{"compound": "Ag3HfNaS4", "space_group": "#215", "method": "HSE", "theoretical smallest valence-to-conduction band gap at the same k-point [eV]": 3.011}
{"compound": "infinite-layer LaNiO2", "system": "pressurized to 10 GPa", "method": "OFR2", "DOS near EF (about ±0.2 eV) [states/eV per atom]": 0.259, "mean carrier speed at the Fermi energy [10⁵ m/s]": 4.407, "DOS spin polarization near EF [%]": -14.52, "max. atomic spin moment ms [μ_B]": 0.619}